Compound, Symmetry, Theory, Remark, Formation enthalpy [eV/atom]
monoclinic In2BP2As, Cm, r²SCAN, -, -0.13
trigonal TiSc2As3, P-3m1, MACE-MPA-0 (machine-learned potential), -, -1.19
rhombohedral AuScTe2, R-3m, r²SCAN+SOC, -, -0.65
orthorhombic CuPt, Pmmn, vdW-DF3-opt1, doubtful: it includes the strain energy of another functional's geometry, -0.08